{"formula": "Ni₃Cu", "sg": "Pmmn, No. 59", "xc": "HISS", "net magnetic moment [μB/atom]": 0.72}
{"formula": "FeGeAl", "sg": "I4mm, No. 107", "xc": "DFT (r2SCAN)", "net magnetic moment [μB/atom]": 0.33}
{"formula": "Ti2MnPd2CoAl2", "sg": "P-4m2", "xc": "DFT (PBEsol)", "remark": "doubtful", "net magnetic moment [μB/atom]": 0.04}
{"formula": "FeIr₃Ga₂", "sg": "P4/mmm, No. 123", "case": "+2% biaxial strain in the (110) plane", "xc": "DFT (r2SCAN)", "net magnetic moment [μB/atom]": 0.73}
{"formula": "Mn₂BiSb₃", "sg": "Fmm2, No. 42", "xc": "DFT (r2SCAN)", "net magnetic moment [μB/atom]": 1.17}
{"formula": "Au₃Ni₄", "sg": "C2/m, No. 12", "case": "spins alternating (010) planes", "xc": "AM05", "net magnetic moment [μB/atom]": 0.00}
{"formula": "Fe₃CoMnNi", "sg": "P4mm, No. 99", "case": "-1.6% biaxial strain in the (001) plane", "xc": "DFT (PBEsol)", "net magnetic moment [μB/atom]": 1.78}
{"formula": "Co4CuIn", "sg": "F-43m", "case": "spins parallel", "xc": "hybrid DFT (HSE06)", "net magnetic moment [μB/atom]": 1.08}